## ScZrAg4 (No. 123)
rVV10 results
D(E) averaged from about 0.4 eV below to about 0.4 eV above EF: 0.515 states/eV per atom

## TaNb3V4Al4 (No. 25), biaxially strained by +1% in the (001) plane
GGA-PBEsol results
D(E) averaged from about 0.4 eV below to about 0.4 eV above EF: 0.891 states/eV per atom
elastic strain energy: 2.746 meV atom⁻¹
⟨σ∥⟩ (tension positive): 2.786 GPa